DFT results

According to r2SCAN+rVV10 with HSE06 band edges, interstitial Li in AlSb (F-43m) (in the growth that favours it most, with chemical potentials relative to the elements of -0.85 eV for Li) (remark: a lower state may be missing; not checked against measurements) has a defect formation energy ΔH_D,q (q = +1, E_F = E_V) of -0.37 eV and a defect formation enthalpy with the Fermi energy at midgap of 0.50 eV.
According to r2SCAN+rVV10 with HSE06 band edges, Ir on Ge's site in Ge4SeS3 (P-1) (an ordered alloy, on the 2i site with 2 S + 1 Se neighbours at a mean 2.48 Å, in the growth that favours it most, with chemical potentials relative to the elements of -1.48 eV for Ir and 0 eV for Ge) (remark: not checked against measurements) has a defect formation energy ΔH_D,q (q = +1, E_F = E_V) of 1.82 eV, a defect formation energy ΔH_D,q (q = 0, E_F = E_V) of 2.43 eV, a defect formation energy ΔH_D,q (q = -1, E_F = E_V) of 3.18 eV, a defect formation energy ΔH_D,q (q = -2, E_F = E_V) of 4.30 eV, a defect formation energy ΔH_D,q (q = -3, E_F = E_V) of 5.51 eV and a defect formation enthalpy with the Fermi energy at midgap of 2.37 eV.
According to r2SCAN+rVV10 with HSE06 band edges, the Mn(Bi) defect in BiSbTe3 (P2/m, monoclinic) (chemically ordered alloy, growth conditions giving the lowest formation energy, Δμ(Mn) = -1.18 eV, Δμ(Bi) = -0.55 eV with respect to elemental Mn and Bi) (remark: an unsure finite-size correction; not checked against measurements) has a defect formation energy ΔH_D,q (q = -1, E_F = E_V) of 0.37 eV and a defect formation enthalpy with the Fermi energy at midgap of 0.07 eV.
At the r2SCAN with HSE06 band edges level, the Rh(Li) defect in ferroelectric lithium niobate (R3c, rhombohedral) (at the chemical-potential limit giving the lowest formation energy, Δμ(Rh) = 0 eV, Δμ(Li) = -3.02 eV (elemental references)) (remark: the defect may not keep this charge in a larger cell; an unsure finite-size correction; not checked against measurements) shows a defect formation energy ΔH_D,q (q = +6, E_F = E_V) of -9.31 eV.
At the r2SCAN+rVV10 with HSE06 band edges + a polaron self-interaction correction level, the Ag(Mg) defect in ordered Mg0.75Cd0.25Te (P-43m, cubic) (chemically ordered alloy, growth conditions giving the lowest formation energy, Δμ(Ag) = -0.08 eV, Δμ(Mg) = -1.96 eV with respect to elemental Ag and Mg) (remark: not checked against measurements) shows a defect formation energy ΔH_D,q (q = 0, E_F = E_V) of 0.90 eV.
At the r2SCAN with HSE06 band edges + a hydrogenic model with r2SCAN's band mass level, the C(P) defect in ordered Ga0.25Al0.75P (P-43m, cubic) (chemically ordered alloy, growth conditions giving the lowest formation energy, Δμ(C) = 0 eV, Δμ(P) = -1.05 eV with respect to elemental C and P) (remark: not checked against measurements) shows a defect formation energy ΔH_D,q (q = 0, E_F = E_V) of 2.24 eV.
At the hybrid DFT (HSE06) level, the Pt(i) defect in beta-gallium oxide (using elemental reference phases for the atomic chemical potentials) (remark: a lower state may be missing; a hybrid suits this metal reservoir poorly; not checked against measurements) shows a defect formation energy ΔH_D,q (q = +2, E_F = E_V) of -0.14 eV.
According to r2SCAN with HSE06 band edges, the Cd(Si) defect in zircon-type hafnium silicate (at the chemical-potential limit giving the lowest formation energy, Δμ(Cd) = -1.51 eV, Δμ(Si) = -7.1 eV (elemental references)) (remark: not converged with the cell's size; not checked against measurements) has a defect formation energy ΔH_D,q (q = +2, E_F = E_V) of 3.55 eV, a defect formation energy ΔH_D,q (q = +1, E_F = E_V) of 4.42 eV, a defect formation energy ΔH_D,q (q = 0, E_F = E_V) of 6.30 eV, a defect formation energy ΔH_D,q (q = -2, E_F = E_V) of 10.29 eV, a defect formation energy ΔH_D,q (q = -3, E_F = E_V) of 17.47 eV and a defect formation enthalpy with the Fermi energy at midgap of 3.05 eV.
According to r2SCAN with HSE06 band edges, Be on Zr's site in HfZrO4 (P-1) (an ordered alloy, in the growth that favours it most, with chemical potentials relative to the elements of -4.85 eV for Be and -9.04 eV for Zr) (remark: not checked against measurements) has a defect formation energy ΔH_D,q (q = +2, E_F = E_V) of 2.31 eV, a defect formation energy ΔH_D,q (q = +1, E_F = E_V) of 3.04 eV, a defect formation energy ΔH_D,q (q = -2, E_F = E_V) of 6.97 eV and a defect formation enthalpy with the Fermi energy at midgap of 1.59 eV.
According to r2SCAN+rVV10 with HSE06 band edges, the Te(S) defect in stibnite antimony trisulfide (Pnma, orthorhombic) (4c site, 3 Sb neighbors, mean distance 2.63 Å, chemical potentials giving the lowest formation energy: Δμ(Te) = -0.22 eV, Δμ(S) = -0.53 eV (elemental references)) (remark: not checked against measurements) has a defect formation energy ΔH_D,q (q = +1, E_F = E_V) of 0.30 eV.
At the hybrid DFT (HSE06) level, the Cl(i) defect in alpha-bismuth telluride (using elemental reference phases for the atomic chemical potentials) (remark: a lower state may be missing; not checked against measurements) shows a defect formation energy ΔH_D,q (q = +1, E_F = E_V) of 0.35 eV.
At the r2SCAN+rVV10 with HSE06 band edges + a polaron self-interaction correction level, the Ag(Al) defect in ordered AlSb0.75As0.25 (P-43m, cubic) (chemically ordered alloy, growth conditions giving the lowest formation energy, Δμ(Ag) = 0 eV, Δμ(Al) = -0.48 eV with respect to elemental Ag and Al) (remark: not checked against measurements) shows a defect formation energy ΔH_D,q (q = -1, E_F = E_V) of 2.25 eV and a defect formation enthalpy with the Fermi energy at midgap of 1.53 eV.
At the r2SCAN with HSE06 band edges level, the Ni(Hf) defect in t-hafnium oxide (at the chemical-potential limit giving the lowest formation energy, Δμ(Ni) = -1.31 eV, Δμ(Hf) = -9.07 eV (elemental references)) (remark: an unsure finite-size correction; not checked against measurements) shows a defect formation energy ΔH_D,q (q = +6, E_F = E_V) of -6.19 eV.
At the r2SCAN with HSE06 band edges level, the Re(Ga) defect in luzonite-type Ga0.75Al0.25As (chemically ordered alloy, growth conditions giving the lowest formation energy, Δμ(Re) = 0 eV, Δμ(Ga) = -0.75 eV with respect to elemental Re and Ga) (remark: not checked against measurements) shows a defect formation energy ΔH_D,q (q = +2, E_F = E_V) of 2.03 eV, a defect formation energy ΔH_D,q (q = +1, E_F = E_V) of 2.06 eV, a defect formation energy ΔH_D,q (q = 0, E_F = E_V) of 2.53 eV, a defect formation energy ΔH_D,q (q = -1, E_F = E_V) of 4.16 eV and a defect formation enthalpy with the Fermi energy at midgap of 2.53 eV.
At the r2SCAN with HSE06 band edges level, interstitial Au in wurtzite InN (P63mc) (with chemical potentials relative to the elements of -0.94 eV for Au) (remark: an unsure finite-size correction; a lower state may be missing; the defect may not keep this charge in a larger cell; not checked against measurements) shows a defect formation energy ΔH_D,q (q = +2, E_F = E_V) of 4.30 eV.
According to r2SCAN with HSE06 band edges, the O(Se) defect in ordered Mg0.25Zn0.75Se (P-43m, cubic) (chemically ordered alloy, growth conditions giving the lowest formation energy, Δμ(O) = -3.04 eV, Δμ(Se) = -0.04 eV with respect to elemental O and Se) (remark: not checked against measurements) has a defect formation energy ΔH_D,q (q = +2, E_F = E_V) of 3.15 eV, a defect formation energy ΔH_D,q (q = 0, E_F = E_V) of 2.18 eV, a defect formation energy ΔH_D,q (q = -1, E_F = E_V) of 5.39 eV, a defect formation energy ΔH_D,q (q = -2, E_F = E_V) of 8.19 eV and a defect formation enthalpy with the Fermi energy at midgap of 2.18 eV.